First-principles data

Formula & Space group & System & Theory & Remark & Energy of formation [eV/atom] & experiment \\
\hline
Nb4Mn4Ni4Al3Ga & P-43m & - & PET-OMat-S (machine-learned potential) & - & -0.26 & - \\
Rb2InBiCl6 & R3 & - & DFT-r2SCAN & - & -1.57 & - \\
GeO2 (germanium dioxide) & C2/m & - & DFT-r2SCAN & - & -1.82 & GeO2 (phase not stated): formation enthalpy = -580 kJ/mol (298 K) \\
Ba3SnCl2 & Immm & - & DFT (LDA) & - & -1.78 & - \\
Cu3O & P-31m & - & DFT-PBEsol & - & -0.21 & - \\
BaSr2La4O9 & R3 & - & DFT-PBEsol & - & -3.15 & - \\
Ge2Si5 & C2/m & - & DFT-r2SCAN & - & 0.01 & - \\
Cd2TaNbO7 & Cm & - & DFT-r2SCAN & - & -2.41 & - \\
RhIr2Te6 & C2/m & - & DFT-r2SCAN & - & -0.38 & - \\
Sc4BBi2 & I4/mmm & - & DFT-PBEsol & - & -0.67 & - \\
K8NaLi3P4 & Imm2 & - & DFT-PBEsol & - & -0.32 & - \\
Co3PdNi & Cmcm & - & DFT-HSE06 & doubtful: it includes the strain energy of another functional's geometry & -0.03 & - \\
IrPdSi2 & P21/m & - & DFT-PBEsol & - & -0.72 & - \\
Mg2ZnCdS4 & Cm & - & DFT-HSE06 & - & -1.19 & - \\
Ga6P5As & P31m & - & SOGGA & doubtful: it includes the strain energy of another functional's geometry & -0.34 & - \\
NpSe & Fm-3m & - & DFT-r2SCAN & doubtful: it includes the strain energy of another functional's geometry & -1.58 & - \\
MgTi4Rh5 & P4/mmm & - & optPBE-vdW & doubtful: it includes the strain energy of another functional's geometry & -0.76 & - \\
Zn3CdSTe3 & R3m & - & DFT-HSE06 & - & -0.63 & - \\
MgSnSi2O6 & R3 & - & DFT (LDA) & doubtful: it includes the strain energy of another functional's geometry & -2.66 & - \\
CoPtZn2 & Fm-3m & - & DFT-PBEsol & - & -0.27 & - \\
Pt7Pd2 & P-31m & - & DFT-r2SCAN & - & -0.02 & - \\
BaRuO3 & Imma & - & DFT-PBEsol & - & -1.90 & - \\
MgRu2Al3 & P4/mmm & - & DFT-HSE06 & doubtful: it includes the strain energy of another functional's geometry & -0.67 & - \\
Mo3Ga4 & Immm & - & DFT-PBEsol & - & 0.02 & - \\
Mn4ZrTiSe8 & P-1 & - & PET-OMat-S (machine-learned potential) & - & -0.74 & - \\
LaYGa2 & P4/mmm & - & optB88-vdW & doubtful: it includes the strain energy of another functional's geometry & -0.61 & - \\
Ta4Mn & I4/m & - & DFT-HSE06 & doubtful: it includes the strain energy of another functional's geometry & 0.20 & - \\
RuCo6 & R-3m & - & DFT-PBEsol & - & 0.11 & - \\
TiMnS4 & P2/m & sheet, 1 layer & DFT-HSE06 & doubtful: it includes the strain energy of another functional's geometry & -1.00 & - \\
ScAu3O6 & P-1 & - & MS-PBEl & doubtful: it includes the strain energy of another functional's geometry & -0.93 & - \\
In3S4 & Cmmm & - & r2SCAN-L & doubtful: it includes the strain energy of another functional's geometry & -0.70 & - \\
InGaAl4P2As4 & C2/m & - & MACE-MPA-0 (machine-learned potential) & - & -0.17 & - \\